Computed values

| Compound | Symmetry | Case | Method | Remark | Result |
|---|---|---|---|---|---|
| Ni3 Ta2 | P4/nmm | (110) slab, 6.6-Å-thick slab | DFT-r2SCAN | - | mean distance to the nearest neighbour 2.491 Å; distance between the film's outermost nuclei 4.428 Å; shortest distance between two atoms 2.470 Å |
| Cu1 Ge1 La3 S7 | P6₃ | - | r2SCAN+D3(BJ)-ATM | - | formation energy -1.89 eV per atom |
| Ag1 Al1 Co1 Ti1 | P4mm | (110) slab, 16.1-Å-thick slab | HSE12s | - | work function 4.16 eV |
| Co1 Fe2 Ni3 | Cmmm | (010) slab, 15.7-Å-thick slab | DFT-HSE06 | - | theoretical band gap 0.00 eV |
| La4 O12 Ti3 | R-3 | In dopant on a Ti site (site 2 of 2), 1/6 substitution | DFT-r2SCAN | - | substitution energy 7.47 eV |
| Bi1 Cs2 F6 | Fm-3m | (111) slab, 21.5-Å-thick slab | HSEsol | - | work function 5.91 eV |
| Ru2Ni2Cu | I4/mmm | (110) surface, 7.4 Å film | DFT-PBEsol | - | work function 4.97 eV |
| ordered RhNiAs₀.₅P₀.₅ | P4mm | - | AM05 | - | density of states within about 0.4 eV of the Fermi level 0.241 states/eV per atom |
| Fe1 In2 O4 | I4₁/amd | neutral Fe antisite on the In site, periodic cell with 28 atoms | LDA+U | - | density of states within about 0.4 eV of the Fermi level 0.210 states/eV per atom; spin polarisation near the Fermi level -99.01 %; net spin moment of the cell 21.01 μB; largest spin moment on one atom 3.967 μB |
| KSnBr3 | Cmcm | - | HISS | - | theoretical band gap 2.96 eV |
| Ag2 Cu7 | I4/mmm | (110) slab, 7.7-Å-thick slab | DFT-r2SCAN | - | mean distance to the nearest neighbour 2.470 Å; distance between the film's outermost nuclei 6.202 Å; shortest distance between two atoms 2.395 Å |
| Mg4 Sr1 | I4/m | (110) slab, 5.1-Å-thick slab | DFT-PBEsol | - | theoretical band gap 0.00 eV |
| In1 Sc1 Y1 Zn1 | F-43m | - | PET-OMat-S (machine-learned potential) | without LO-TO splitting | highest zone-center phonon frequency 177 cm⁻¹ |
| Sc2SiTe | R-3m | (10-10) surface, 3.4 Å film | r2SCAN+SOC | - | work function 4.23 eV |
| LaPdGe2 | Cmcm | - | HISS | - | theoretical band gap 0.00 eV |
| Co4 Pt1 | I4/m | - | DFT-HSE06 | doubtful: it includes the strain energy of another functional's geometry | formation energy -0.20 eV per atom |